First-principles data

PET-OMAD-S+D3(BJ) (machine-learned potential) predicts that CuGaSSe (space group Pmm2) (+1% biaxial strain in the (001) plane) has a strain energy of 1.051 meV atom⁻¹ and an average in-plane normal stress (+ tensile, − compressive) of 0.865 GPa.
GGA-PBE gives monoclinic Li₅TaO₅ (lithium tantalum oxide) (space group C2/m) (-1.6% uniaxial deformation along [100]) a strain energy of 1.340 meV atom⁻¹ and a uniaxial stress (tension positive) of -2.363 GPa.